| formula | space group | case | method | remark | highest phonon wavenumber at q = 0 (without LO–TO splitting) [cm-1] |
|---|---|---|---|---|---|
| Ba$_{2}$F$_{5}$ | Ibam | - | DFT (PBEsol) | without LO-TO splitting | 278 |
| AsBGaN | P$\bar{6}$m2 | biaxial ε$_{∥}$ = -3%, (0001) plane | rev-vdW-DF2 | without LO-TO splitting | 1014 |
| Hg$_{3}$SSe$_{2}$ | Cmc2$_{1}$ | - | Stillinger-Weber (force field) | without LO-TO splitting | 338 |
| AsInSn | F$\bar{4}$3m | - | DFT (LDA) | doubtful; without LO-TO splitting | 93 |
| PtSnTe$_{4}$ | Imma | - | PET-MAD-S 1.6 (machine-learned potential) | without LO-TO splitting | 171 |
| O$_{3}$Si$_{2}$ | P2$_{1}$/c | - | DFT (r2SCAN) | without LO-TO splitting | 990 |
| BaCu$_{2}$MgO$_{8}$V$_{2}$ | P$\bar{3}$ | - | PET-OMAD-S (machine-learned potential) | without LO-TO splitting | 824 |
| Cu$_{3}$Li | Pm$\bar{3}$m | - | rev-vdW-DF2 | without LO-TO splitting | 420 |